## PtAgCu5Al (space group No. 160), Pb(Ag) defect, 1 in every 4 substituted
PBEsol results
ΔE_sub: 0.60 eV